dimerized Si(100)-(2×1), θ(H) = 1 ML, one H on every dimer atom, reaction Si-H* + MoCl5 → Si-Cl* + MoHCl4 (ligand's swap with surface hydrogen), lateral cell area of 1.18 nm² by r²SCAN+rVV10 -> length of the new Si-Cl bond in the product 2.08 Å
OH-terminated α-cristobalite SiO2(101) (4.9 single silanols/nm²), etch step (*CH2)2(*O)SiF + HCl(g) → (*CH2)(*O)SiClF + *CH3 (HCl breaking the Si-C back bond; CH2 in place of two of the site's O neighbours), A = 1.63 nm² per surface cell by r²SCAN+rVV10 -> length of the new Si-Cl bond in the product 2.06 Å, length of the new C-H bond in the product 1.08 Å